r²SCAN + spin-orbit coupling predicts that holes in TaN (space group P-62m) (remark: The undoped crystal's own electrons and holes change the coefficient by 10 μV/K or more up to 10²⁰ per cm³ at 300 K, up to 10²¹ at 600 K and up to 10²¹ at 900 K, and the second set's often at heavier doping and lower temperature too. Those values, of which some even have their sign reversed, hang on the overlap, and on giving electrons and holes the same relaxation time. r2SCAN can close a real gap. HSE06 gives these bands no gap) has a 300 K Seebeck coefficient when doped to 1e+18 carriers per cubic centimeter of -1 μV K⁻¹, a 300 K Seebeck coefficient when doped to 1e+19 carriers per cubic centimeter of -1 μV K⁻¹, a 300 K Seebeck coefficient when doped to 1e+20 carriers per cubic centimeter of -1 μV K⁻¹ and a 300 K Seebeck coefficient when doped to 1e+21 carriers per cubic centimeter of 0 μV K⁻¹.